Calculations on CuZnS2 (space group P3m1) with DFT-PBEsol yield a lowest zone-center optical phonon frequency (negative if imaginary) of 70.96 cm^-1.
With DFT-PBEsol, we obtain for cuprite dicopper oxide a lowest zone-center optical phonon frequency (negative if imaginary) of 52.98 cm^-1.
With PBE+D3(BJ), we obtain for CdCl2-type CdBr2 (space group R-3m) a lowest zone-center optical phonon frequency (negative if imaginary) of 76.00 cm^-1, an average ε_∞ of 4.143, a static refractive index n(0) averaged over directions of 2.035 and a birefringence n_∥ − n_⊥ relative to the optic axis of -0.172. As measured, it has a refractive index of 2.027 (at 589 nm, middle principal value).
Calculations on IrNi3Si4 (space group R3) with PET-OMat-S (machine-learned potential) yield a lowest zone-center optical phonon frequency (negative if imaginary) of 109.6 cm^-1.
Calculations on Cd2SbCl (space group R3m) with PBE+D3(BJ) yield a lowest zone-center optical phonon frequency (negative if imaginary) of 18.25 cm^-1.
Calculations on antiperovskite Sr3NSb (space group Pm-3m) with DFT-PBEsol yield a lowest zone-center optical phonon frequency (negative if imaginary) of 76.55 cm^-1.
Calculations on ordered Mg0.5Zn0.5O (space group R-3m) (+2% uniaxial strain along [1-100], other dimensions held) with DFT-PBE yield a lowest zone-center optical phonon frequency (negative if imaginary) of 159.9 cm^-1.
Calculations on LiCrAsCl (space group P3m1) with DFT-PBE yield a lowest zone-center optical phonon frequency (negative if imaginary) of 100.5 cm^-1.